- Hf4AlC2N in P63/mmc: r2SCAN main component Vzz of the EFG tensor at Al -4.81 ×10²¹ V/m², EFG asymmetry (Al) 0.00, absolute value of eQV_zz/h at the aluminum nucleus 17.0 MHz, highest-frequency Al NQR line 5.11 MHz, main component Vzz of the EFG tensor at C 0.29 ×10²¹ V/m², EFG asymmetry (C) 0.00